1. tetragonal Ga<sub>4</sub>Cu<sub>2</sub>Fe (I4/mmm), under biaxial strain of -1% in the (100) plane: hybrid DFT (HSE06) N(E) within ~0.2 eV of E<sub>F</sub> 0.314 states/eV per atom, elastic strain energy 2.222 meV per atom, average of the two in-plane principal stresses (tension taken as positive) -2.574 GPa